| Compound | Symmetry | Case | Method | Remark | Substitution energy [eV] |
|---|---|---|---|---|---|
| B2 cobalt monoaluminide | Pm3̄m | vanadium dopant on a Co site, 1/16 substitution | MACE-MPA-0 (machine-learned potential) | - | 1.51 |
| Sn₆Ru₄Y | I4̄2m | In dopant on a Sn site (InSn) (site 1 of 2), 1/18 substitution | PBEsol | - | 0.90 |
| Ni₂MnSc₂ | C2/m | Pt dopant on a Ni site (PtNi), 1/12 substitution | HSE06 | doubtful: it includes the strain energy of another functional's geometry | -1.90 |
| ZnCd₅S₅Te | P3m1 | Tl dopant on a Cd site (TlCd) (site 3 of 5), 1/20 substitution | BEEF-vdW | doubtful: it includes the strain energy of another functional's geometry | 1.47 |
| Sb₂AsS₂ | C2/m | Mo dopant on a Sb site (MoSb) (3-fold site), 1/12 substitution | r2SCAN | doubtful: it includes the strain energy of another functional's geometry | 1.34 |
| Al₂CoFe | P4/mmm | Ga dopant on a Co site (GaCo), 1/8 substitution | MACE-MPA-0 (machine-learned potential) | - | 1.53 |
| Ni₄TiMg | F4̄3m | Au dopant on a Ni site (AuNi), 1/16 substitution | r2SCAN | - | 0.44 |
| Cu₆Pd₆Y | C2/m | In dopant on a Pd site (InPd) (site 3 of 3), 1/12 substitution | PBEsol | - | -0.22 |
| 1T-ZrTe2 | P-3m1 | Pd substituting for Zr, 1 in 9 | rev-vdW-DF2 | - | 2.90 |
| Mn₃LiS₄F₂ | P3̄m1 | Cl dopant on a S site (ClS) (3-fold site), 1/12 substitution | rVV10 | - | -0.50 |
| C15 Co₂Nb | Fd3̄m | Sb dopant on a Nb site (SbNb), 1/8 substitution | TM | doubtful: it includes the strain energy of another functional's geometry | 0.13 |
| Y₄AsSe₃ | Pm3̄m | La dopant on an Y site (LaY) (next to 2 As and 4 Se), 1/16 substitution | r2SCAN | doubtful: it includes the strain energy of another functional's geometry | -0.15 |